crystal, space group, system, functional, remark, magnetic moment [μB per atom]
Co4Ni3Pt, No. 25, -, DFT-PBEsol, -, 1.1
NbMo2Se4Te2, P-6m2, -, PBEsol+SOC, -, 0.1
Br12OsSe2, No. 12, -, optB88-vdW, -, 0.1
Ga5NiU, No. 123, -, DFT (LDA), not the ground state, 0.1
BaCl6V, No. 148, FM configuration, DFT-HSE06, -, 0.1
BiMn2Na3O6, No. 12, -, DFT-PBEsol, -, 0.0
Li5O4Rh, No. 12, -, DFT-PBEsol, -, 0.2
NiPd, No. 63, "AFM, alternating (001) planes", PBEsol+SOC, -, 0.0
CrPt6V, No. 123, under biaxial strain of +0.75% in the (001) plane, DFT-HSE06, -, 0.5
Ba2CoO6P, No. 225, -, DFT-r2SCAN, -, 0.4
GaMn6Pb5Zr, No. 187, -, DFT-PBEsol, not the ground state, 1.0
Pt3Se5Te3V, No. 156, -, optB88-vdW, -, 0.1
VTe2, P63mc, -, r²SCAN+SOC, doubtful, 0.5
NbNi4, No. 166, -, DFT-HSE06, doubtful: the cell isn't fully relaxed, 0.6
AgCo7, No. 42, -, DFT-PBEsol, -, 1.4
Gd3Pt2AuIn3, P-62m, -, v2-sregTM, -, 2.4